[r2SCAN] CCuLa2Ni (P4/mmm): enthalpy of formation = -0.21 eV/atom
[r2SCAN] BiCr2Pd9 (P4/mmm): enthalpy of formation = -0.18 eV/atom